Relaxed structures from a DFT study of the reaction Al(CH3)3(g) → Al(CH3)2* + CH3* (dissociative adsorption; Al(CH3)2 goes to the N atom and CH3 to the In atom) at two bonded surface atoms (bare In and bare N) on clean InN(11-20)

They can include metastable forms and reference structures, such as a clean host or a free molecule. Learned potentials proposed many of the starting structures, and made any amorphous part.

A slab (AlC3H25In40N40), relaxed in r2SCAN+rVV10 with the first 32 atoms held:
109
Lattice="12.2549 0 0 0 11.4112 0 0 0 25" pbc="T T F"
H 4.277 2.294 6
H 10.405 2.294 6
H 1.85 5.147 6
H 7.978 5.147 6
H 4.277 8 6
H 10.405 8 6
H 1.85 10.852 6
H 7.978 10.852 6
H 1.5 2.487 6.607
H 7.627 2.487 6.607
H 4.628 5.34 6.607
H 10.755 5.34 6.607
H 1.5 8.193 6.607
H 7.627 8.193 6.607
H 4.628 11.046 6.607
H 10.755 11.046 6.607
In 1.021 0 7.436
In 7.149 0 7.436
N 1.021 2.165 7.436
N 7.149 2.165 7.436
In 5.106 2.853 7.436
In 11.234 2.853 7.436
N 5.106 5.018 7.436
N 11.234 5.018 7.436
In 1.021 5.706 7.436
In 7.149 5.706 7.436
N 1.021 7.87 7.436
N 7.149 7.87 7.436
In 5.106 8.558 7.436
In 11.234 8.558 7.436
N 5.106 10.723 7.436
N 11.234 10.723 7.436
In 4.057 0.045 9.193
In 10.184 0.039 9.193
N 4.118 2.208 9.238
N 10.24 2.201 9.228
In 2.074 2.893 9.196
In 8.198 2.889 9.192
N 2.011 5.056 9.237
N 8.141 5.053 9.229
In 4.053 5.737 9.201
In 10.184 5.745 9.193
N 4.113 7.9 9.23
N 10.237 7.906 9.228
In 2.072 8.595 9.194
In 8.198 8.598 9.193
N 2.018 10.759 9.228
N 8.143 10.759 9.228
In 1.007 0.049 10.975
In 7.125 0.044 10.97
N 1.05 2.216 10.969
N 7.169 2.209 10.956
In 5.124 2.895 11.003
In 11.256 2.902 10.971
N 5.075 5.067 10.993
N 11.209 5.068 10.963
In 1.004 5.75 10.996
In 7.123 5.755 10.967
N 1.048 7.918 10.963
N 7.163 7.919 10.961
In 5.115 8.6 10.981
In 11.255 8.602 10.972
N 5.078 10.767 10.965
N 11.217 10.77 10.958
N 10.218 2.208 12.743
N 8.155 5.049 12.745
N 10.212 7.902 12.748
N 8.175 10.746 12.737
In 4.062 0.045 12.776
In 10.196 0.051 12.766
N 4.087 2.208 12.77
In 2.056 2.899 12.792
In 8.179 2.887 12.774
N 2.013 5.064 12.793
In 4.042 5.735 12.786
In 10.195 5.742 12.78
N 4.088 7.897 12.776
In 2.049 8.596 12.788
In 8.19 8.592 12.772
N 2.036 10.76 12.761
In 0.83 0.174 14.327
In 7.02 0.17 14.322
In 11.399 3.026 14.33
In 7.01 5.87 14.321
In 5.295 8.755 14.32
In 11.397 8.753 14.315
In 0.819 5.881 14.411
N 7.21 2.212 14.522
In 5.212 2.829 14.484
N 5.1 5.022 14.536
N 11.161 5.062 14.546
N 1.033 7.941 14.535
N 7.183 7.91 14.539
N 5.095 10.795 14.534
N 11.172 10.793 14.543
N 1.052 2.215 14.556
H 2.067 4.542 15.789
H 2.424 6.34 16.087
H 3.092 2.397 16.31
Al 4.458 4.823 16.287
C 2.539 5.305 16.435
C 4.14 2.619 16.526
H 4.666 1.666 16.657
H 2.054 5.23 17.41
H 4.194 3.046 17.539
H 6.713 4.833 17.525
H 6.05 6.462 17.484
C 5.781 5.406 17.613
H 5.45 5.295 18.65

A slab (AlC3H25In40N40), relaxed in r2SCAN+rVV10 with the first 32 atoms held:
109
Lattice="12.2549 0 0 0 11.4112 0 0 0 25" pbc="T T F"
H 4.277 2.294 6
H 10.405 2.294 6
H 1.85 5.147 6
H 7.978 5.147 6
H 4.277 8 6
H 10.405 8 6
H 1.85 10.852 6
H 7.978 10.852 6
H 1.5 2.487 6.607
H 7.627 2.487 6.607
H 4.628 5.34 6.607
H 10.755 5.34 6.607
H 1.5 8.193 6.607
H 7.627 8.193 6.607
H 4.628 11.046 6.607
H 10.755 11.046 6.607
In 1.021 0 7.436
In 7.149 0 7.436
N 1.021 2.165 7.436
N 7.149 2.165 7.436
In 5.106 2.853 7.436
In 11.234 2.853 7.436
N 5.106 5.018 7.436
N 11.234 5.018 7.436
In 1.021 5.706 7.436
In 7.149 5.706 7.436
N 1.021 7.87 7.436
N 7.149 7.87 7.436
In 5.106 8.558 7.436
In 11.234 8.558 7.436
N 5.106 10.723 7.436
N 11.234 10.723 7.436
In 4.056 0.036 9.194
In 10.186 0.037 9.194
N 4.113 2.202 9.232
N 10.24 2.2 9.229
In 2.071 2.895 9.192
In 8.201 2.89 9.191
N 2.012 5.057 9.237
N 8.14 5.052 9.23
In 4.053 5.746 9.2
In 10.183 5.745 9.193
N 4.119 7.907 9.239
N 10.238 7.906 9.227
In 2.074 8.592 9.196
In 8.198 8.599 9.192
N 2.017 10.757 9.227
N 8.144 10.761 9.228
In 1.01 0.041 10.978
In 7.127 0.044 10.971
N 1.051 2.209 10.962
N 7.168 2.212 10.96
In 5.123 2.898 10.977
In 11.258 2.896 10.974
N 5.075 5.068 10.993
N 11.203 5.061 10.962
In 0.996 5.75 10.994
In 7.124 5.761 10.966
N 1.05 7.917 10.965
N 7.166 7.922 10.957
In 5.118 8.606 11.002
In 11.256 8.6 10.973
N 5.079 10.775 10.969
N 11.217 10.768 10.96
N 8.145 5.041 12.748
N 10.212 7.9 12.744
N 8.172 10.76 12.745
In 4.07 0.036 12.79
In 10.202 0.035 12.776
N 4.089 2.211 12.769
N 10.225 2.194 12.751
In 2.051 2.896 12.782
In 8.202 2.882 12.766
N 2.015 5.057 12.779
In 10.192 5.741 12.781
In 4.029 5.763 12.773
N 4.1 7.915 12.794
In 2.054 8.587 12.795
In 8.187 8.602 12.771
N 2.043 10.752 12.759
In 0.833 0.154 14.328
In 6.991 0.162 14.323
In 5.307 2.955 14.34
In 11.404 3.022 14.339
In 7.006 5.897 14.31
In 11.411 8.717 14.32
In 0.841 5.843 14.422
In 5.248 8.742 14.429
N 1.049 2.193 14.529
N 7.22 2.211 14.541
N 11.164 5.057 14.536
N 1.05 7.908 14.544
N 7.176 7.927 14.511
N 11.182 10.758 14.542
N 5.066 5.042 14.557
N 5.078 10.804 14.555
H 2.078 4.212 15.648
H 3.755 7.825 15.908
Al 4.383 5.374 16.333
C 2.42 4.925 16.416
H 1.91 5.907 16.393
C 4.452 7.361 16.638
H 5.464 7.791 16.61
H 5.356 3.164 17.373
H 6.577 4.417 17.41
H 2.075 4.477 17.354
C 5.499 4.245 17.521
H 4.037 7.691 17.597
H 5.263 4.424 18.577

A slab (AlC3H25In40N40), relaxed in r2SCAN+rVV10 with the first 32 atoms held:
109
Lattice="12.2549 0 0 0 11.4112 0 0 0 25" pbc="T T F"
H 4.277 2.294 6
H 10.405 2.294 6
H 1.85 5.147 6
H 7.978 5.147 6
H 4.277 8 6
H 10.405 8 6
H 1.85 10.852 6
H 7.978 10.852 6
H 1.5 2.487 6.607
H 7.627 2.487 6.607
H 4.628 5.34 6.607
H 10.755 5.34 6.607
H 1.5 8.193 6.607
H 7.627 8.193 6.607
H 4.628 11.046 6.607
H 10.755 11.046 6.607
In 1.021 0 7.436
In 7.149 0 7.436
N 1.021 2.165 7.436
N 7.149 2.165 7.436
In 5.106 2.853 7.436
In 11.234 2.853 7.436
N 5.106 5.018 7.436
N 11.234 5.018 7.436
In 1.021 5.706 7.436
In 7.149 5.706 7.436
N 1.021 7.87 7.436
N 7.149 7.87 7.436
In 5.106 8.558 7.436
In 11.234 8.558 7.436
N 5.106 10.723 7.436
N 11.234 10.723 7.436
In 4.056 0.045 9.193
In 10.184 0.039 9.193
N 4.118 2.208 9.237
N 10.24 2.201 9.228
In 2.074 2.893 9.196
In 8.198 2.889 9.192
N 2.011 5.056 9.237
N 8.141 5.052 9.229
In 4.053 5.737 9.201
In 10.184 5.744 9.193
N 4.113 7.9 9.23
N 10.237 7.906 9.228
In 2.072 8.595 9.194
In 8.198 8.598 9.193
N 2.018 10.759 9.228
N 8.143 10.759 9.228
In 1.007 0.048 10.975
In 7.125 0.043 10.97
N 1.049 2.216 10.969
N 7.169 2.209 10.956
In 5.124 2.895 11.002
In 11.256 2.902 10.972
N 5.075 5.067 10.992
N 11.209 5.068 10.963
In 1.004 5.75 10.996
In 7.123 5.755 10.967
N 1.048 7.918 10.963
N 7.163 7.918 10.961
In 5.115 8.6 10.98
In 11.255 8.602 10.972
N 5.077 10.767 10.965
N 11.216 10.769 10.958
N 10.218 2.207 12.743
N 8.154 5.049 12.745
N 10.212 7.902 12.748
N 8.174 10.746 12.737
In 4.062 0.044 12.776
In 10.196 0.051 12.766
N 4.087 2.207 12.768
In 2.055 2.899 12.791
In 8.179 2.887 12.773
N 2.013 5.064 12.793
In 4.041 5.735 12.785
In 10.195 5.742 12.78
N 4.087 7.897 12.775
In 2.049 8.596 12.788
In 8.189 8.592 12.772
N 2.036 10.76 12.761
In 0.83 0.174 14.327
In 7.02 0.169 14.322
In 11.399 3.026 14.33
In 7.009 5.87 14.321
In 5.294 8.754 14.32
In 11.397 8.753 14.315
In 0.82 5.881 14.411
N 7.209 2.212 14.522
In 5.212 2.829 14.482
N 5.099 5.021 14.535
N 11.161 5.062 14.546
N 1.033 7.941 14.535
N 7.183 7.909 14.54
N 5.094 10.794 14.534
N 11.173 10.793 14.542
N 1.052 2.215 14.556
H 2.062 4.546 15.791
H 2.42 6.342 16.097
H 3.083 2.418 16.319
Al 4.456 4.821 16.286
C 2.538 5.305 16.439
C 4.137 2.619 16.523
H 4.645 1.654 16.635
H 2.057 5.224 17.416
H 4.217 3.033 17.54
H 6.718 4.843 17.511
H 6.038 6.465 17.49
C 5.781 5.406 17.61
H 5.456 5.282 18.648

A slab (AlC3H25In40N40), relaxed in r2SCAN+rVV10 with the first 32 atoms held:
109
Lattice="12.2549 0 0 0 11.4112 0 0 0 25" pbc="T T F"
H 4.277 2.294 6
H 10.405 2.294 6
H 1.85 5.147 6
H 7.978 5.147 6
H 4.277 8 6
H 10.405 8 6
H 1.85 10.852 6
H 7.978 10.852 6
H 1.5 2.487 6.607
H 7.627 2.487 6.607
H 4.628 5.34 6.607
H 10.755 5.34 6.607
H 1.5 8.193 6.607
H 7.627 8.193 6.607
H 4.628 11.046 6.607
H 10.755 11.046 6.607
In 1.021 0 7.436
In 7.149 0 7.436
N 1.021 2.165 7.436
N 7.149 2.165 7.436
In 5.106 2.853 7.436
In 11.234 2.853 7.436
N 5.106 5.018 7.436
N 11.234 5.018 7.436
In 1.021 5.706 7.436
In 7.149 5.706 7.436
N 1.021 7.87 7.436
N 7.149 7.87 7.436
In 5.106 8.558 7.436
In 11.234 8.558 7.436
N 5.106 10.723 7.436
N 11.234 10.723 7.436
In 4.057 0.045 9.193
In 10.184 0.039 9.193
N 4.118 2.208 9.238
N 10.24 2.201 9.228
In 2.074 2.893 9.196
In 8.198 2.889 9.192
N 2.011 5.056 9.237
N 8.141 5.052 9.229
In 4.053 5.737 9.201
In 10.184 5.744 9.193
N 4.113 7.9 9.23
N 10.237 7.906 9.228
In 2.072 8.595 9.194
In 8.198 8.597 9.193
N 2.018 10.759 9.228
N 8.143 10.759 9.228
In 1.007 0.048 10.975
In 7.125 0.044 10.97
N 1.05 2.216 10.969
N 7.169 2.209 10.956
In 5.124 2.894 11.003
In 11.256 2.902 10.971
N 5.075 5.066 10.992
N 11.209 5.068 10.963
In 1.004 5.75 10.996
In 7.123 5.755 10.967
N 1.048 7.918 10.963
N 7.163 7.918 10.961
In 5.115 8.6 10.981
In 11.255 8.602 10.972
N 5.077 10.767 10.965
N 11.217 10.77 10.958
N 10.219 2.207 12.743
N 8.154 5.049 12.745
N 10.212 7.902 12.748
N 8.175 10.746 12.737
In 4.062 0.045 12.777
In 10.196 0.051 12.766
N 4.087 2.207 12.77
In 2.056 2.899 12.791
In 8.18 2.887 12.773
N 2.013 5.064 12.793
In 4.041 5.735 12.785
In 10.195 5.742 12.78
N 4.087 7.897 12.776
In 2.049 8.596 12.788
In 8.189 8.592 12.773
N 2.036 10.76 12.761
In 0.831 0.174 14.327
In 7.02 0.169 14.322
In 11.399 3.026 14.33
In 7.01 5.87 14.321
In 5.295 8.754 14.321
In 11.396 8.753 14.315
In 0.819 5.882 14.41
N 7.21 2.212 14.522
In 5.213 2.829 14.482
N 5.1 5.022 14.535
N 11.16 5.062 14.546
N 1.033 7.941 14.535
N 7.183 7.909 14.541
N 5.095 10.794 14.534
N 11.173 10.793 14.543
N 1.052 2.215 14.556
H 2.064 4.543 15.79
H 2.425 6.341 16.085
H 3.092 2.399 16.307
Al 4.457 4.822 16.286
C 2.539 5.306 16.436
C 4.14 2.621 16.526
H 4.665 1.668 16.654
H 2.055 5.233 17.411
H 4.192 3.044 17.54
H 6.723 4.861 17.505
H 6.022 6.474 17.501
C 5.779 5.411 17.611
H 5.459 5.273 18.649

A slab (AlC3H25In40N40), relaxed in r2SCAN+rVV10 with the first 32 atoms held:
109
Lattice="12.2549 0 0 0 11.4112 0 0 0 25" pbc="T T F"
H 4.277 2.294 6
H 10.405 2.294 6
H 1.85 5.147 6
H 7.978 5.147 6
H 4.277 8 6
H 10.405 8 6
H 1.85 10.852 6
H 7.978 10.852 6
H 1.5 2.487 6.607
H 7.627 2.487 6.607
H 4.628 5.34 6.607
H 10.755 5.34 6.607
H 1.5 8.193 6.607
H 7.627 8.193 6.607
H 4.628 11.046 6.607
H 10.755 11.046 6.607
In 1.021 0 7.436
In 7.149 0 7.436
N 1.021 2.165 7.436
N 7.149 2.165 7.436
In 5.106 2.853 7.436
In 11.234 2.853 7.436
N 5.106 5.018 7.436
N 11.234 5.018 7.436
In 1.021 5.706 7.436
In 7.149 5.706 7.436
N 1.021 7.87 7.436
N 7.149 7.87 7.436
In 5.106 8.558 7.436
In 11.234 8.558 7.436
N 5.106 10.723 7.436
N 11.234 10.723 7.436
In 4.054 0.034 9.196
In 10.185 0.036 9.195
N 4.109 2.2 9.228
N 10.24 2.199 9.23
In 2.07 2.895 9.193
In 8.201 2.89 9.192
N 2.015 5.058 9.236
N 8.142 5.052 9.229
In 10.184 5.746 9.192
In 4.056 5.75 9.193
N 4.121 7.911 9.24
N 10.236 7.907 9.226
In 2.074 8.592 9.197
In 8.195 8.597 9.195
N 2.014 10.756 9.228
N 8.143 10.759 9.229
In 1.006 0.041 10.978
In 7.127 0.043 10.973
N 1.047 2.21 10.963
N 7.171 2.211 10.96
In 5.124 2.883 10.973
In 11.253 2.895 10.977
N 5.088 5.053 10.971
N 11.207 5.061 10.96
In 0.996 5.752 10.988
In 7.132 5.761 10.968
N 1.041 7.918 10.965
N 7.166 7.923 10.964
In 5.12 8.618 11.009
In 11.247 8.603 10.976
N 5.076 10.785 10.972
N 11.211 10.772 10.966
N 8.167 5.023 12.739
In 4.033 5.777 12.717
N 10.194 7.905 12.743
In 4.077 0.013 12.817
In 10.194 0.037 12.785
N 4.09 2.206 12.774
N 10.225 2.197 12.762
In 2.052 2.888 12.781
In 8.194 2.864 12.777
N 2.025 5.05 12.772
In 10.205 5.746 12.777
N 4.09 7.915 12.769
In 2.054 8.595 12.788
In 8.163 8.62 12.789
N 2.038 10.76 12.76
N 8.161 10.779 12.758
In 6.931 0.141 14.33
In 0.831 0.16 14.331
In 5.288 3.02 14.321
In 11.413 3.027 14.34
In 7.083 5.908 14.313
In 11.393 8.721 14.316
In 0.857 5.859 14.396
N 1.058 2.2 14.542
N 7.172 2.203 14.538
N 5.094 5.124 14.52
N 11.186 5.065 14.538
N 1.037 7.918 14.537
N 7.185 7.934 14.538
In 5.183 8.605 14.525
N 11.183 10.762 14.547
N 5.063 10.705 14.554
H 2.256 4.293 15.761
H 2.949 8.149 16.083
Al 4.428 5.8 16.171
C 3.952 7.878 16.433
C 2.587 5.061 16.478
H 1.85 5.88 16.554
H 4.456 8.797 16.766
H 6.724 6.064 17.346
H 2.49 4.554 17.447
H 3.806 7.406 17.417
H 6.188 4.394 17.481
C 5.838 5.433 17.505
H 5.522 5.63 18.535
